Calculated properties

HSE06 hybrid DFT gives monoclinic ordered Bi<sub>2</sub>Se<sub>2.5</sub>S<sub>0.5</sub> (space group C2/m) a calculated E<sub>g</sub> (direct) of 0.75 eV, a calculated band-gap energy (incl. SOC) of 0.08 eV and a calculated minimum direct band gap with spin-orbit coupling of 0.29 eV. HSE06 hybrid DFT gives trigonal MnZrBr<sub>6</sub> (space group P-31c) a calculated E<sub>g</sub> (direct) of 3.42 eV.